DFT results

HSEsol predicts that tetragonal Li2CuPS4 in I-4 has a computed band gap E_g of 3.27 eV.

DFT (PBEsol) gives hexagonal V4ZnAlN2 in P-6m2 a lowest optical-branch frequency at the BZ center (negative for an imaginary mode) of 97.39 cm^-1, a phonon contribution to the basal-plane electrical resistivity at 300 K of 23.14 μΩ-cm, a phonon-limited resistivity along the c axis at 300 K of 43.17 μΩ-cm, an EPC constant λ of 0.352 and an electron mean free path at 300 K of 4.666 nm.

r2SCAN meta-GGA gives trigonal BaCa2As2 in P-3m1 an average volume per atom of 33.0 Å³/atom.

HSE06 hybrid DFT gives tetragonal TaNbAgNi in P4mm a computed band gap E_g of 0.00 eV.

DFT (PBEsol) predicts that tetragonal ordered Rb0.5K0.5LiSe in P4mm has a computed band gap E_g of 2.44 eV.

DFT (PBEsol) gives monoclinic Li2YScSe4 in P2/m a B_0 of 48 GPa.

mBEEF predicts that rhombohedral CsRb2SbF6 in R3 has an average volume per atom of 22.3 Å³/atom.

HSE06 hybrid DFT predicts that chalcopyrite ZnGeAs2 in I-42d (at 2 GPa) has a computed lowest direct bandgap of 1.184 eV. In experiments on ZnGeAs2 (chalcopyrite, I-42d) at ambient pressure, the band gap is 1.15 eV (300 K).